Crystal & Symmetry & Case & Theory & Remark & Result \\
\hline
Ge7C & P-43m, cubic & neutral carbon-site vacancy, 32-atom simulation cell & optB88-vdW & - & density of states N(E) averaged over approximately E_F ± 0.4 eV 0.318 states/eV per atom \\
Sr2Mg2SiGe & P4mm, tetragonal & neutral magnesium antisite on the germanium site, 24-atom simulation cell, with respect to the elemental phases & MACE-MPA-0 (machine-learned potential) & - & E_f 2.26 eV \\
TaFeSi & Pnma & (100) surface, 6.1 Å film & r2SCAN+rVV10 & - & WF 4.98 eV \\
Hf3Fe2In & P4/mmm, tetragonal & - & DFT (r2SCAN) & - & lattice parameter a 3.063 Å; lattice parameter c 11.17 Å; ρ 12.08 g/cm3; average nearest-neighbor distance 2.750 Å; shortest interatomic contact 2.687 Å \\
In2GaPSb2 & P3m1 & (11-20) surface, 8.7 Å film & DFT (r2SCAN) & - & average nearest-neighbor distance 2.598 Å; film thickness measured between the outermost atomic centers 7.671 Å; shortest interatomic contact 2.522 Å \\
Pb3Sn2SSe4 & I4/mmm, tetragonal & - & MACE-MPA-0 (machine-learned potential) & without LO-TO splitting & ω_max(Γ) 178 1/cm \\
Ru3GaAl2 & Cmmm, orthorhombic & - & HSE03 & - & calculated energy gap 0.00 eV \\
Y6Ir3Co2NiZn3 & Imm2, orthorhombic & - & PET-OMat-S (machine-learned potential) & - & B_0 100 GPa \\
CrRh3Pt2 & Cm, monoclinic & - & PET-OMat-S (machine-learned potential) & - & mean atomic volume 14.2 Å3/atom \\
Ti4MoNi & P4/mmm & - & DFT (r2SCAN) & - & mean atomic volume 15.3 Å3/atom \\
NiBiTe & Pmn21, orthorhombic & - & MACE-MPA-0 (machine-learned potential) & - & mean atomic volume 23.7 Å3/atom \\
HfVGe & P4/nmm, tetragonal & (100) slab, 11.0 Å thick film & rev-vdW-DF2 & - & density of states N(E) averaged over approximately E_F ± 0.2 eV 0.760 states/eV per atom \\
Sr2Pd6CuAg3 & P-6m2, hexagonal & - & DFT (r2SCAN) & - & mean atomic volume 19.2 Å3/atom \\
ScB4 & P4/mbm, tetragonal & (100) slab, 6.9 Å thick film & DFT (r2SCAN) & - & density of states N(E) averaged over approximately E_F ± 0.2 eV 0.167 states/eV per atom \\
BaSrSi & Pnma & (100) surface, 4.2 Å film & r2SCAN+SOC & - & calculated min. direct gap 0.417 eV \\
GaAl5Sb6 & R3, rhombohedral & neutral gallium antisite on the aluminum site (site 2 of 3), 48-atom simulation cell, with respect to the elemental phases & DFT (PBEsol) & - & E_f 0.03 eV \\
Ga3AlPAs3 & P3m1, trigonal & (11-20) slab, 5.9 Å thick film & AM05 & - & calculated min. direct gap 0.984 eV \\
TiS & P-6m2 & I substituting for S, 1 in 27 & DFT (r2SCAN) & - & lattice parameter a 3.286 Å; lattice parameter c 3.226 Å; mean distance between the dopant and its 6 nearest neighbours 2.638 Å; ΔV_atom/V_atom 1.711 % \\
In3AlAs2Sb2 & C2 & Zn substituting for Al, 1 in 5 & PBEsol+D3(BJ) & - & calculated highest occupied to lowest unoccupied eigenvalue gap 0.000 eV \\
Ti4Ag7Au & I4mm, tetragonal & - & PET-OMat-S (machine-learned potential) & - & elastic Debye temperature θ_D 232.4 K \\
Hf2TaNb3W2Si4 & Pm & - & DFT (PBEsol) & - & B_0 209 GPa \\
Be4Si4SbNAs6 & P1, triclinic & - & PET-OMat-S (machine-learned potential) & - & B_0 77 GPa \\
Sc4RuIr3 & I4/mmm, tetragonal & - & DFT (r2SCAN) & - & lattice parameter a 4.524 Å; lattice parameter c 12.85 Å \\
In2GeSTe2 & I4mm, tetragonal & (100) slab, 8.4 Å thick film & vdW-DF2 & doubtful: it includes the strain energy of another functional's geometry & E_surf 0.03 J/m^2 \\